rev-vdW-DF2 predicts that the decomposition of chemisorbed or physisorbed CH2CHCHC to surface-bound CHCHCHC and H on Al/Rh-terminated RhAl(110) (remark: not checked against measurements) has a reaction energy with each species adsorbed separately of 0.03 eV.
optB88-vdW//r2SCAN+rVV10 predicts that the reaction Mo(NtBu)2(NMe2)2 → Mo(NtBu)2(NMe2)* + NMe2* (Mo(NtBu)2(NMe2)2 = bis(tert-butylimido)bis(dimethylamido)molybdenum) at a full inhibitor layer of ethanol (bound by EtOH → C2H5O* + ½ H2; 6.7 per nm²), less one molecule per cell, on bare W(110) surface (1.48 nm² supercell) (remark: not checked against measurements; a product has no bond to the surface, and might desorb; the reference layer relaxed to a lower form) has an energy of the adsorbed products relative to the separated reactants of 0.56 eV.
rev-vdW-DF2 gives the reaction PhEt* + O* → cyclo[C(CHCH3)CHCHCHCHCH]* + OH* on Mo(110) (PhEt: ethylbenzene) (remark: not checked against measurements) a reaction energy with each species adsorbed separately of 0.41 eV.
rev-vdW-DF2 gives the elementary step MoO2Cl* + * → MoO2* + Cl* on tetragonal MoSi2(112) with Si termination (remark: this method puts whole depositions too far uphill; the surface itself rearranges) a reaction energy with each species adsorbed separately of -0.28 eV.
r2SCAN+rVV10 gives the reaction Si-C + H2O → Si-OH + H-C of one molecule with one Si-C bond in non-crystalline SiCN hydrogenated to 21 at.% H (cell formula Si46N32C26H28) (for one 1.92 Å Si–C bond selected for low transition-state energy, attacked Si coordinated by 2 N and 2 C, leaving C by 1 H and 3 Si, at 84°, 111° and 113° to the breaking bond) (remark: this method missed its lab check on reaction energies; the glass is a bond-switching model; this glass's gap and easiest reactions may be those of defects; counted from a lower form of the glass) a ΔE_rxn (vs. free molecule + empty glass, negative = favourable) of -1.72 eV.
r2SCAN+rVV10//rev-vdW-DF2 predicts that the reaction Ru(Cp)* → Ru(cyclo[CCHCHCHCH])* + H* on Ru(10-15) (remark: this method puts whole depositions too far uphill) has a reaction energy with each species adsorbed separately of 0.00 eV.
rev-vdW-DF2//r2SCAN+rVV10 predicts that the reaction Hf(NEtMe)4 → HfC12H32N4(H)* (in which the surface's O-H bond parts, with what it took from the surface in brackets; Hf(NEtMe)4 = tetrakis(ethylmethylamido)hafnium) at a full inhibitor layer of acetylacetone (enol) (bound by Hacac + OH* → C5H7O2* + H2O; 3.3 per nm²), less one molecule per cell, on a-HfO2 slab with 6.7 surface OH per nm² (1.19 nm² supercell) (remark: not checked against measurements; a product has no bond to the surface, and might desorb; one patch of a glass that a learned potential made) has an energy of the adsorbed products relative to the separated reactants of 0.28 eV.
rev-vdW-DF2 on r2SCAN+rVV10 geometries predicts that the reaction B-O + HF → B-F + H-O of one molecule with one B-O bond in borophosphosilicate glass (BPSG) with 3 B and 2 P atoms per 14 Si atoms (Si28B6P4O75 cell) (one 1.35 Å bond screened for low product energy, nearest neighbours 3 O for the attacked B and 1 B plus 1 Si for the leaving O, whose bond angle is 134°) (remark: the same calculation in r2SCAN+rVV10 missed its lab check on reaction energies; the glass is a bond-switching model; the attacked bond doesn't fully break) has a ΔE_rxn (vs. free molecule + empty glass, negative = favourable) of -1.05 eV.
ωB97M-V//r2SCAN+rVV10 gives the reaction butanal → C4H7O* + H* (as an enolate) on a-Al2O3 slab with 7.2 surface OH per nm² (1.11 nm² supercell) (remark: not checked against measurements; one patch of a glass that a learned potential made; the slab has a lower form) an E(adsorbed products) − E(separated reactants), with the surface annealed of -0.51 eV.
r2SCAN+rVV10//rev-vdW-DF2 gives the decomposition of chemisorbed or physisorbed SiHCl to surface-bound SiH and Cl on Ni/Si-terminated NiSi(111) (remark: not checked against measurements) a reaction energy with each species adsorbed separately of -1.16 eV.
PBE0-D3(BJ) on r2SCAN+rVV10 geometries gives the reaction Hf-O + H2O → Hf-OH + H-O of one molecule with one Hf-O bond in a-HfSiO4 (averaged over 3 representative bonds) (remark: the same calculation in r2SCAN+rVV10 missed its lab check on reaction energies; a learned potential made the glass; the search is unsure in glasses with a metal; many such bonds gave no path; at some sites the attacked bond doesn't fully break) a ΔE_rxn (vs. free molecule + empty glass, negative = favourable) of -0.06 eV.
RPBE//r2SCAN+rVV10 gives the etch step (*Si)SiF3 + HCl(g) → *SiH + SiClF3(g) (HCl breaking the last Si-Si back bond; once the site has reacted with 2 F2) on Si(111) with a single fluorine atom chemisorbed on each first-layer silicon atom (1.15 nm² surface cell) (remark: not checked against measurements; an adsorbed atom starts beneath the surface; may include the relief of strain in an etched pit; other bonds change too) a ΔE (separated reactants → adsorbed products) of -1.06 eV.
optB88-vdW//rev-vdW-DF2 gives the bond scission of adsorbed CH3CHC(O)CHCHCHCH that gives CH3CHC(O)CHCHCHC* and H* on iridium (111) (remark: not checked against measurements) a reaction energy with each species adsorbed separately of 0.05 eV.
rev-vdW-DF2 gives the elementary step AlH(CH3O)* + * → AlH* + CH3O* on Al-terminated Al3Ta(110) (remark: this method puts whole depositions too far uphill) a reaction energy with each species adsorbed separately of 0.62 eV.
ωB97M-V//r2SCAN+rVV10 predicts that the reaction O-Hf(NEtMe)3* + N2H4 → O-Hf(NEtMe)2(NHNH2)* + HNEtMe (co-reactant's ligand exchange; following O-H* + Hf(NEtMe)4 → O-Hf(NEtMe)3* + HNEtMe; the grafted Hf is bonded to one O and one OH of the surface) on SiO2(101) surface (α-cristobalite) bearing 4.9 OH/nm² as single silanols (1.63 nm² surface cell) (remark: not checked against measurements; other bonds change too) has an energy of the separated products relative to the separated reactants of -1.32 eV and a ΔE_rxn from the separated reactants to the adsorbed products, prior to desorption of -1.27 eV.
rev-vdW-DF2//r2SCAN+rVV10 predicts that the reaction Mo(PhEt)2 → Mo(PhEt)* + PhEt* (Mo(PhEt)2 = bis(ethylbenzene)molybdenum) on bare TiN(100) (1.16 nm² cell) (remark: not checked against measurements; a structure isn't fully relaxed) has an energy of the adsorbed products relative to the separated reactants of -1.91 eV.
optB88-vdW//rev-vdW-DF2 predicts that the reaction Rh(C2H4)(Cp)* → Rh(C2H4)* + (Cp)* on Rh(211) (remark: this method puts whole depositions too far uphill) has a reaction energy with each species adsorbed separately of -0.61 eV.
rev-vdW-DF2 predicts that the reaction SiCl2N(CH3)2* → N(CH3)2* + SiCl2* on Si-terminated PtSi(011) (axes b < a < c) (remark: not checked against measurements) has a reaction energy with each species adsorbed separately of 0.09 eV.
optB88-vdW//rev-vdW-DF2 gives the reaction Ir(cod)* → Ir* + cod* on Al/Ir-terminated IrAl(110) (cod: 1,5-cyclooctadiene) (remark: this method puts whole depositions too far uphill) a reaction energy with each species adsorbed separately of 1.39 eV.
RPBE//rev-vdW-DF2 predicts that the decomposition of chemisorbed or physisorbed Al(CH3)2Cl to surface-bound Al(CH3)2 and Cl on Al/Sc-terminated Al3Sc(111) (remark: this method puts whole depositions too far uphill) has a reaction energy with each species adsorbed separately of -0.07 eV.
optB88-vdW//rev-vdW-DF2 gives the reaction cyclo[C(CH2CH3)(SiH)CHCHCHCH]* → (EtCp)* + SiH* on Si-terminated IrSi(011) (axes b < a < c) (remark: not checked against measurements) a reaction energy with each species adsorbed separately of 0.13 eV.
r2SCAN+rVV10//rev-vdW-DF2 predicts that CNH(a) → NH(a) + C(a), Mo5Si3(110), Si termination (remark: not checked against measurements) has a reaction energy with each species adsorbed separately of -0.68 eV.
RPBE//rev-vdW-DF2 gives *Al(CH3CH(CH2)CH3)(acac) → *Al(acac) + *CH3CH(CH2)CH3 over CoAl(110) (Al/Co termination, acac = acetylacetonate) (acac: acetylacetonate) (remark: this method puts whole depositions too far uphill; the program warned about an electronic state) a reaction energy with each species adsorbed separately of -0.58 eV.
rev-vdW-DF2 on r2SCAN+rVV10 geometries gives the reaction Si-C + H2 → Si-H + H-C of one molecule with one Si-C bond in organosilicate glass (SiCOH) with 25% of the bridging O atoms replaced by CH2 (Si32C16O48H32 supercell) (attack at the Si of one SiO1C3 unit, 1.87 Å bond taken as typical, leaving C attached to 2 H and 2 Si at 109°, 110° and 116° to this bond) (remark: the same calculation in r2SCAN+rVV10 missed its lab check on reaction energies; the glass is a bond-switching model) a ΔE_rxn (vs. free molecule + empty glass, negative = favourable) of 0.34 eV.
RPBE//rev-vdW-DF2 gives the reaction CH2CHCH* → CHCHCH* + H* on Si-terminated CoSi2(111) (remark: not checked against measurements) a reaction energy with each species adsorbed separately of 0.08 eV.
rev-vdW-DF2 gives the reaction Ni(CH3NC(CH3)NCH2)* → Ni* + CH3NC(CH3)NCH2* on Ni-terminated δ-Ni2Si(100) (axes b < a < c) (remark: this method puts whole depositions too far uphill) a reaction energy with each species adsorbed separately of 0.02 eV.
RPBE//r2SCAN+rVV10 gives the etch step (*Si)GeCl3 → *SiCl + GeCl2(g) (GeCl2 leaving; once the site has reacted with 2 Cl2) on Si0.5Ge0.5(100)-(2×1), with one Cl on each dimer atom (site with one Ge atom initially bonded to three Cl (2.17, 2.17, 2.17 Å) and one Si (2.52 Å), 1.22 nm² surface cell) (remark: not checked against measurements; includes the strain of a crowded layer; one random arrangement of the alloy) a reaction energy with products at infinite separation, best site found of -1.81 eV and an energy change of the surface reaction up to the adsorbed products, without desorption of -1.42 eV.
r2SCAN on r2SCAN+rVV10 geometries gives the reaction Ti-O + HF → Ti-F + H-O of one molecule with one Ti-O bond in a-TiO2 (averaged over 3 representative bonds) (remark: the same calculation in r2SCAN+rVV10 missed its lab check on reaction energies; a learned potential made the glass; the search is unsure in glasses with a metal; many such bonds gave no path; at some sites the attacked bond doesn't fully break) a ΔE_rxn (vs. free molecule + empty glass, negative = favourable) of 0.14 eV.
HSE06-D3(BJ)//r2SCAN+rVV10 predicts that the reaction OH* + BuSH → SBu* + H2O (BuSH = butanethiol) on Mo native oxide, modeled as a-MoO3 with 4.1 OH/nm² (1.46 nm² supercell) (remark: not checked against measurements; one patch of a glass that a learned potential made) has an energy of the adsorbed products relative to the separated reactants of -0.17 eV, a reaction energy between isolated reactants and isolated products of 1.02 eV, a reaction energy including product desorption, relative to the separated reactants, with the surface annealed of 0.79 eV and an energy required to desorb the gaseous product of 1.19 eV.
optB88-vdW//r2SCAN+rVV10 predicts that the reaction N-H* + Mo(cht)(CO)3 → N-Mo(CO)3(cht·H)* (Mo(cht)(CO)3 = tricarbonyl(cycloheptatriene)molybdenum) on amorphous Si3N4 with 4.3 NH2 and 4.3 NH per nm² (1.16 nm² cell) (remark: not checked against measurements; its edge-sharing tetrahedra may be unusually reactive; one patch of a glass that a learned potential made; the slab has a lower form) has an energy of the adsorbed products relative to the separated reactants of 0.13 eV.
r2SCAN+rVV10//rev-vdW-DF2 gives TiI4* + AlI2* -> AlI3* + TiI3* on Al-terminated Al3Ti (110) (remark: this method puts whole depositions too far uphill; may include the slab's own magnetism) a reaction energy with each species adsorbed separately of 0.00 eV.
r2SCAN+rVV10//rev-vdW-DF2 predicts that the surface reaction AlCl3* → AlCl2* + Cl* on the Al-terminated γ-TiAl(110) surface (remark: this method puts whole depositions too far uphill; the slab's lower magnetic state isn't used) has a reaction energy with each species adsorbed separately of 0.22 eV.